- amorphous InGaZnO4 cooled from the melt at 270 K/ps, In atom (bonded to 6 O at 2.13 to 2.36 Å), defect-free, quenched sample 7: HSE06 on r²SCAN geometries (remark: such values missed their lab check, which had only other elements; a learned potential made the glass) nuclear quadrupole interaction constant C_Q(¹¹⁵In) -209 MHz
- amorphous In-Ga-Zn-O (In:Ga:Zn = 4:1:1), In atom (bonded to 6 O; 3.42 Å from the defect) at interstitial H (charge -1; as H on metal; nearest metals In at 1.7 Å, In at 2.1 Å, In at 3.1 Å, Ga at 3.2 Å and Ga at 3.4 Å): r²SCAN (remark: such values missed their lab check, which had only other elements; a learned potential made the glass; usually not the lowest form at this charge) nuclear quadrupole interaction constant C_Q(¹¹⁵In) -108 MHz, asymmetry ηQ of the quadrupole coupling tensor 0.88
- amorphous In-Ga-Zn-O (In:Ga:Zn = 5:1:3), In atom (bonded to 6 O at 2.08 to 2.43 Å), defect-free, quenched sample 2: LAK on r²SCAN geometries (remark: such values missed their lab check, which had only other elements; a learned potential made the glass) nuclear quadrupole interaction constant C_Q(¹¹⁵In) -252 MHz
- amorphous In-Ga-Zn oxide (In:Ga:Zn = 4:2:3), In atom (bonded to 5 O; 2.55 Å from the defect) at interstitial H (charge -1; as a hydroxyl; nearest metals In at 2.6 Å, In at 2.7 Å, In at 2.8 Å, In at 2.8 Å and Zn at 3.1 Å): HSE06 on r²SCAN geometries (remark: such values missed their lab check, which had only other elements; a learned potential made the glass; it may ionize in a larger cell; metals trap two of the electrons, and in HSE06 such forms are almost never as stable as charge +1; includes a lasting rearrangement of the glass) nuclear quadrupole interaction constant C_Q(¹¹⁵In) 383 MHz
- amorphous In-Ga-Zn oxide (In:Ga:Zn = 3:1:2), In atom (bonded to 5 O and 1 H; to 6 O without the defect; 1.81 Å from the defect) at an O vacancy holding one H (charge -1; as H on metal; the missing O was bonded to 2 In, 1 Ga and 1 Zn; nearest metals Ga at 1.9 Å, Zn at 1.9 Å, In at 2.1 Å, In at 2.3 Å and In at 3.7 Å): LAK on r²SCAN geometries (remark: such values missed their lab check, which had only other elements; a learned potential made the glass; metals trap two of the electrons, and in HSE06 such forms are almost never as stable as charge +1) nuclear quadrupole interaction constant C_Q(¹¹⁵In) -201 MHz
- amorphous In2O3, In atom (bonded to 6 O; to 5 O without the defect; 3.78 Å from the defect) at interstitial H (charge -1; as H on metal; nearest metals In at 1.9 Å, In at 2.0 Å, In at 2.8 Å, In at 2.8 Å and In at 3.1 Å): LAK on r²SCAN geometries (remark: such values missed their lab check, which had only other elements; a learned potential made the glass; usually not the lowest form at this charge; includes a lasting rearrangement of the glass) nuclear quadrupole interaction constant C_Q(¹¹⁵In) 127 MHz
- amorphous In-Ga-Zn oxide (In:Ga:Zn = 10:1:1), In atom (bonded to 6 O at 2.10 to 2.28 Å), defect-free, quenched sample 2: r²SCAN with semicore states (remark: such values missed their lab check, which had only other elements; a learned potential made the glass) nuclear quadrupole interaction constant C_Q(¹¹⁵In) 85 MHz
- amorphous In-Zn oxide (In:Zn = 5:1), In atom (bonded to 4 O; to 6 O without the defect; 2.79 Å from the defect) at an O vacancy holding one H (charge +1; as H on metal; the missing O was bonded to 3 In and 1 Zn; nearest metals In at 2.0 Å, Zn at 2.5 Å, In at 2.6 Å, In at 2.8 Å and In at 3.0 Å): r²SCAN (remark: such values missed their lab check, which had only other elements; a learned potential made the glass) nuclear quadrupole interaction constant C_Q(¹¹⁵In) 360 MHz, asymmetry ηQ of the quadrupole coupling tensor 0.77
- amorphous indium gallium oxide with an atomic In:Ga ratio of 1:1, In atom (bonded to 6 O; 3.44 Å from the defect) at an O vacancy holding one H (charge +1; as H on metal; the missing O was bonded to 2 In and 2 Ga; nearest metals In at 2.2 Å, Ga at 2.4 Å, Ga at 2.4 Å, In at 2.8 Å and Ga at 3.4 Å): LAK on r²SCAN geometries (remark: such values missed their lab check, which had only other elements; a learned potential made the glass) nuclear quadrupole interaction constant C_Q(¹¹⁵In) 178 MHz
- amorphous In-Ga-Zn-O (In:Ga:Zn = 2:1:1), In atom (bonded to 6 O at 2.08 to 2.34 Å), defect-free, quenched sample 2: LAK on r²SCAN geometries (remark: such values missed their lab check, which had only other elements; a learned potential made the glass) nuclear quadrupole interaction constant C_Q(¹¹⁵In) -166 MHz
- amorphous In-Ga-Zn-O (In:Ga:Zn = 2:3:1), In atom (bonded to 6 O; 3.97 Å from the defect) at interstitial H (charge +1; as a hydroxyl; nearest metals Ga at 2.4 Å, Zn at 2.8 Å, In at 2.8 Å, In at 3.4 Å and In at 3.5 Å): LAK on r²SCAN geometries (remark: such values missed their lab check, which had only other elements; a learned potential made the glass) nuclear quadrupole interaction constant C_Q(¹¹⁵In) -220 MHz
- amorphous In-Ga-Zn oxide (In:Ga:Zn = 1:2:1), In atom (bonded to 5 O; 2.56 Å from the defect) at interstitial H (charge -1; as H on metal; nearest metals Zn at 1.7 Å, In at 2.0 Å, In at 2.6 Å, Zn at 3.0 Å and Ga at 3.1 Å): r²SCAN (remark: such values missed their lab check, which had only other elements; a learned potential made the glass; usually not the lowest form at this charge) nuclear quadrupole interaction constant C_Q(¹¹⁵In) -302 MHz, asymmetry ηQ of the quadrupole coupling tensor 0.87